| crystal | case | method | remark | result |
|---|---|---|---|---|
| bare β-Si3N4(0001) | reaction Hf(NMe2)3* → Hf(NMe2)2* + NMe2* (further dissociation; following Hf(NMe2)4 → Hf(NMe2)3* + NMe2*; the grafted Hf is bonded to one N of the surface), 1.50 nm² cell | rev-vdW-DF2//r2SCAN+rVV10 | not checked against measurements; a lower path may exist; other bonds change too | activation energy relative to the initial point of the path 3.59 eV; reverse activation energy 2.24 eV; energetic span δE, max(E_j − E_i) with state j after state i 3.59 eV |
| Si0.5Ge0.5(100)(2×1) with one H per dimer atom | etch step H2O2(g) → H2O (near the surface, with no covalent bond to it) + O (on its neighbour Si and the site's own Ge), with the surface's Si-Ge (the named bond) parted (the first reaction of H2O2 near the Ge-Si dimer bond of (*Ge)2(*SiH)GeH), 1.22 nm^2 surface supercell | HSE06-D3(BJ)//r2SCAN+rVV10 | r2SCAN+rVV10 missed its lab check on barriers; another bond may react more easily; one random arrangement of the alloy | activation energy from the adsorbed state 1.08 eV; energy of the transition state relative to the isolated reactants 0.86 eV; reverse activation energy 5.48 eV; highest overall barrier between any state and a later state on the energy profile 1.08 eV |
| bare C54-TiSi2(001) | reaction C4H10O3P* → C4H9* + HO3P* at a full inhibitor layer of butylphosphonic acid (bound by BuPO3H2 → PC4H10O3* + H*; 3.8 per nm²), 1.57 nm² cell | rev-vdW-DF2//r2SCAN+rVV10 | r2SCAN+rVV10 missed its lab check on layers' densities and losses; the slab has a lower form | activation energy 2.69 eV |
| OH-covered Cu2O(100) (5.6 bridging OH per nm²), a model for native Cu oxide | reaction AlMe2(OiPr) → AlMe(OiPr)* + Me* (AlMe2(OiPr) = isopropoxodimethylaluminium), simulation cell cross-section 1.43 nm² | rev-vdW-DF2//r2SCAN+rVV10 | r2SCAN+rVV10 missed its lab check on barriers; includes a rearrangement of the surface | activation barrier from the adsorbed state 1.12 eV |
| α-cristobalite SiO2(101) with 4.9 single silanols per nm² | etch step (*O)2SiF2 + PF5(g) → (*O)SiF3 + *OPF4 (PF5 breaking the Si-O back bond; once the site has reacted with 1 HF), 1.63 nm² cell | r2SCAN+rVV10 | this method missed its lab check on barriers; a barrierless path may exist | activation energy from the adsorbed state 1.48 eV; E(TS) − E(separated reactants) 1.13 eV; reverse activation energy 0.89 eV; overall barrier height (largest energy of any state relative to any preceding state) 1.48 eV |
| amorphous Al2O3 with 7.2 OH/nm² | reaction OH* + PhPO3H2 → C6H6O3P* + H2O (PhPO3H2 = phenylphosphonic acid), simulation cell cross-section 1.11 nm² | ωB97M-V//r2SCAN+rVV10 | r2SCAN+rVV10 missed its lab check on barriers; includes a surface proton's move; one patch of a glass that a learned potential made; the slab has a lower form | activation barrier from the adsorbed state 0.36 eV |
| otherwise H-covered Si(001)-2×1, with one As atom in the nearest like top site that isn't bonded to the site | reaction SiHCl3(g) → SiHCl2* + Cl* (dissociative adsorption) at the two atoms of one dimer (bare Si and bare Si), no H on As, 2.36 nm² cell | r2SCAN+rVV10 | this method missed its lab check on barriers | activation energy from the adsorbed state 0.19 eV; apparent activation energy (TS relative to the separated reactants) -0.19 eV; reverse activation energy 2.24 eV; energetic span δE, max(E_j − E_i) with state j after state i 0.19 eV |
| clean Cu(111) surface | reaction SiH3(NSi2H6) → SiH3* + NSi2H6*, simulation cell cross-section 0.88 nm² | rev-vdW-DF2//r2SCAN+rVV10 | r2SCAN+rVV10 missed its lab check on barriers | activation barrier from the adsorbed state 0.84 eV; apparent barrier (transition state vs. separated reactants) 0.26 eV |
| fluorinated monoclinic ZrO2(-111), with 18.0 F per nm² | etch step *ZrF4 + *O + HF(g) + HF(g) → *ZrF4-F + *O-H + HF(g) (HF splitting its H-F bond over ZrF4 and O, with a second HF as the proton's relay), at a site with one Zr that starts bonded to O at 1.97, O at 1.99, O at 2.24, F at 2.02, F at 2.07, F at 2.16 and F at 2.36 Å, 1.33 nm² cell | r2SCAN+rVV10 | not checked against measurements; the surface is metastable, as it has a lower form | activation energy from the adsorbed state 1.17 eV; E(TS) − E(separated reactants) -0.17 eV; reverse activation energy relative to the adsorbed products 0.03 eV; effective activation energy E_a,eff (largest rise from any state to any subsequent state, desorption included) 1.69 eV |
| otherwise H-terminated 4H-SiC(0001) with bilayer steps | reaction CH3* + H* → CH2* + H2(g) (elimination from an adsorbed fragment; the group's H leaves with the other site's H) at an atom of a step's edge and the lower terrace's nearest (C-CH3 and Si-H), periodic surface cell, 2.62 nm² | ωB97M-V//r2SCAN+rVV10 | not checked against measurements | activation barrier 3.72 eV; reverse activation energy from the adsorbed products 1.66 eV |
| bromine-covered silicon (001) 2×1 surface | reaction H2(g) + Br* → H* + HBr(g) (exchange with a surface group; the two bonds swap partners) at a surface Si atom, periodic surface cell, 2.36 nm² | HSE06-D3(BJ)//r2SCAN+rVV10 | not checked against measurements | activation energy from the adsorbed state 1.98 eV; apparent activation energy (TS relative to the separated reactants) 1.93 eV; reverse activation energy from the adsorbed products 1.31 eV |
| H-covered Si(001)-2×1, with one P atom as the first atom's partner in its dimer | reaction H* + H* → H2(g) (recombinative desorption) at neighbouring atoms of two dimers in one row (Si-H and Si-H), no H on P, 2.36 nm² surface cell | r2SCAN+rVV10 | this method missed its lab check on barriers | activation barrier 2.34 eV; reverse activation energy from the adsorbed products 0.06 eV; E_a,overall incl. desorption (largest energy increase from any state to a later one) 2.34 eV |
| bare AlN(10-10) | etch step CH2F2(g) → CH2 (on 1 N) + 2 F (each on 1 Al) (CH2F2 breaking its C-F bond), 0.93 nm² cell | r2SCAN+rVV10 | not checked against measurements | activation energy from the adsorbed state 0.91 eV; E(TS) − E(separated reactants) -0.10 eV; reverse activation energy 5.60 eV |
| bare TiN(100) | reaction OctSH → C8H17S* + H* (by S-H scission, on the surface's metal atoms; OctSH = 1-octanethiol), 1.78 nm² cell | rev-vdW-DF2//r2SCAN+rVV10 | r2SCAN+rVV10 missed its lab check on barriers; a structure isn't fully relaxed; crowded by its periodic images | activation barrier from the adsorbed state 0.70 eV; apparent barrier (transition state vs. separated reactants) -0.61 eV |
| clean W(110) surface | reaction [C5H7O2]* + Mo(C6H6)2 → [C5H7O2]Mo(C6H6)* + C6H6 at a full inhibitor layer of acetylacetone (enol) (bound by Hacac → C5H7O2* + ½ H2; 2.7 per nm²), simulation cell cross-section 1.48 nm² | optB88-vdW//r2SCAN+rVV10 | not checked against measurements; from a constrained structure, not a true saddle | activation barrier from the adsorbed state 2.15 eV |
| GaP(001) 2×2 surface under H coverage | reaction GaCH3(g) + H* → GaH(CH3)* (insertion in a surface bond) at a surface P atom, one H atom per surface dimer, 1.18 nm² supercell | RPBE//r2SCAN+rVV10 | not checked against measurements | activation energy from the adsorbed state 0.46 eV; apparent activation energy (TS relative to the separated reactants) 0.37 eV; reverse activation energy 1.25 eV |
| amorphous HfO2 with 6.7 OH/nm² | reaction O-H* + AlCl3 → O-AlCl2* + HCl (first ligand exchange), periodic surface cell, 1.19 nm² | HSE06-D3(BJ)//r2SCAN+rVV10 | r2SCAN+rVV10 missed its lab check on barriers; a higher saddle may lie on the way; a more strongly bound state lies off this path; one patch of a glass that a learned potential made | activation energy from the adsorbed state 0.86 eV; E_a,overall incl. desorption (largest energy increase from any state to a later one) 1.09 eV |
| β-ZrF4(100) slab | ligand transfer F* + HCl → Cl* + HF, which hands Cl to a top Zr atom (originally bonded to 6 F), 1.54 nm^2 surface supercell | rev-vdW-DF2//r2SCAN+rVV10 | r2SCAN+rVV10 missed its lab check on barriers; a barrierless path may exist | activation energy from the adsorbed state 0.52 eV; energy of the transition state relative to the isolated reactants 0.04 eV; reverse activation energy from the adsorbed products 0.13 eV; E_a,overall (largest rise from any state to a later one, incl. desorption) 0.76 eV |
| clean Ge(001)-(2×1) | reaction As (second layer) + Ge (top layer) → As (top layer) + Ge (second layer) (direct exchange between the top two layers; the two bonded atoms swap places directly, with no adatom or vacancy to help), periodic surface cell, 2.56 nm² | RPBE//r2SCAN+rVV10 | not checked against measurements | activation barrier 1.02 eV; reverse activation energy 1.45 eV |
| clean Pt(111) surface | reaction SiMe2(NMe2)2 → SiMe2(NMe2)* + NMe2* (SiMe2(NMe2)2 = bis(dimethylamino)dimethylsilane), simulation cell cross-section 1.07 nm² | optB88-vdW//r2SCAN+rVV10 | r2SCAN+rVV10 missed its lab check on barriers; its electronic state is in doubt | activation barrier from the adsorbed state 1.02 eV; apparent barrier (transition state vs. separated reactants) -0.65 eV |
| bare TiO2-terminated tetragonal SrTiO3(001) | etch step CF3I(g) → CF3 (on 1 O and 1 Ti) + I (on 1 Ti) (CF3I breaking its C-I bond), 1.21 nm^2 surface supercell | rev-vdW-DF2//r2SCAN+rVV10 | not checked against measurements | activation energy from the adsorbed state 1.88 eV; energy of the transition state relative to the isolated reactants 1.45 eV; reverse activation energy 3.67 eV; highest overall barrier between any state and a later state on the energy profile 1.88 eV |
| clean Mo(110) surface | reaction pyrrole → C4H4N* + H* (by C-H scission), simulation cell cross-section 1.12 nm² | RPBE//r2SCAN+rVV10 | r2SCAN+rVV10 missed its lab check on barriers | activation barrier from the adsorbed state 0.89 eV; apparent barrier (transition state vs. separated reactants) 0.02 eV |
| fluorinated anatase TiO2(001), with 4.7 terminal F per nm² | etch step HBr(g) → Br (on 1 Ti) + H (on 1 O) (HBr splitting its H-Br bond, starting over Ti and O), 1.28 nm^2 surface supercell | rev-vdW-DF2//r2SCAN+rVV10 | not checked against measurements; a higher saddle may lie on the way; the saddle covers only a later part of the step | activation energy from the adsorbed state 0.25 eV; energy of the transition state relative to the isolated reactants 0.01 eV; highest overall barrier between any state and a later state on the energy profile 0.25 eV |
| bare Ru(0001) | reaction SiMe3Cl → C3H8ClSi* + H* (by C-H scission; SiMe3Cl = chlorotrimethylsilane), 1.01 nm² cell | RPBE//r2SCAN+rVV10 | r2SCAN+rVV10 missed its lab check on barriers | activation barrier from the adsorbed state 0.97 eV; apparent barrier (transition state vs. separated reactants) 1.31 eV |
| Ta(110) clean surface | reaction Ru(dmbd)(CO)3 → Ru(dmbd)(CO)2* + CO* (dissociative adsorption; dmbd = 2,3-dimethylbutadiene), periodic surface cell, 1.23 nm² | rev-vdW-DF2//r2SCAN+rVV10 | r2SCAN+rVV10 missed its lab check on barriers | activation energy from the adsorbed state 0.35 eV; apparent activation energy (TS relative to the separated reactants) -6.49 eV; reverse activation energy 0.71 eV |
| hydroxylated wurtzite ZnO(0001) with 5.6 bridging OH/nm² | reaction O-H* + In(NMe2)3 → O-In(NMe2)2* + HNMe2 (first ligand exchange), periodic surface cell, 1.08 nm² | rev-vdW-DF2//r2SCAN+rVV10 | r2SCAN+rVV10 missed its lab check on barriers; the polar slab has an unscreened field | activation energy from the adsorbed state 0.34 eV; apparent activation energy (TS relative to the separated reactants) -2.23 eV; reverse activation energy from the adsorbed products 0.41 eV; E_a,overall incl. desorption (largest energy increase from any state to a later one) 0.53 eV |
| borophosphosilicate glass with three B and two P to 14 Si (modelled as Si28B6P4O75) | reaction B-O + NH3 → B-NH2 + H-O of one molecule with one B-O bond, at one 1.35 Å bond picked as typical, with the attacked B bonded to 3 O, and the leaving O to 1 B and 1 Si at an angle of 149° to the bond | rev-vdW-DF2 on r2SCAN+rVV10 geometries | barely checked against measurements; the glass is a bond-switching model; other bonds change too; probably about 0.2 eV too low, to judge by coupled cluster on molecules; includes the molecule's move from another atom, where it may react more easily | E_a (from the molecule's lowest state next to the bond) 1.75 eV |
| clean β-Ga2O3(010) | ligand transfer O* + NbF5 → O-NbF4* + F*, which hands F to a top Ga atom (originally bonded to 3 O), 1.37 nm^2 surface supercell | HSE06-D3(BJ)//r2SCAN+rVV10 | not checked against measurements; a higher saddle may lie on the way; a ligand has nearly transferred in the adsorbed state; the saddle may be that of another motion; the surface is metastable, as it has a lower form | activation energy from the adsorbed state 0.17 eV |
| clean GaSb (110) | reaction In (adatom) + Ga (top layer) → In (top layer) + Ga (adatom) (an adatom's exchange into the top layer), periodic surface cell, 1.58 nm² | RPBE//r2SCAN+rVV10 | not checked against measurements | activation barrier 0.92 eV; reverse activation energy 0.59 eV |
| fluorine-terminated germanium (111) with one Ge-F bond per top-layer atom | etch step (*Ge)2GeF2 + HF(g) → (*Ge)GeF3 + *GeH (HF breaking the Ge-Ge back bond; once the site has reacted with 1 F2), supercell cross-section 1.25 nm² | r2SCAN+rVV10 | this method missed its lab check on barriers; an adsorbed atom starts beneath the surface; other bonds change too | activation energy from the adsorbed state 1.35 eV; E(TS) − E(separated reactants) 0.95 eV; reverse activation energy 0.92 eV; overall barrier height (largest energy of any state relative to any preceding state) 1.35 eV |
| clean strained-Si (001) surface (2×1, +1.5% in-plane strain) | reaction S (adatom) + Si (top layer) → S (top layer) + Si (adatom) (an adatom's exchange into the top layer), periodic surface cell, 2.44 nm² | RPBE//r2SCAN+rVV10 | not checked against measurements; a bare dimer is flat rather than buckled in some state; a higher saddle may lie on the way; a structure isn't fully relaxed; its electronic state is in doubt; on this stretched face a flat dimer may be lower; the path was followed in a higher electronic state | activation barrier 1.75 eV; reverse activation energy 0.70 eV |
| hydrogenated amorphous SiCN with 21 atomic percent hydrogen (simulated as Si46N32C26H28) | reaction Si-N + HF → Si-F + H-N of one molecule with one Si-N bond, for the bond with the lowest-energy transition state found | r2SCAN on r2SCAN+rVV10 geometries | barely checked against measurements; the glass is a bond-switching model; this glass's gap and easiest reactions may be those of defects; probably about 0.2 eV too low, to judge by coupled cluster on molecules | E_a (from the molecule's lowest state next to the bond) 0.26 eV |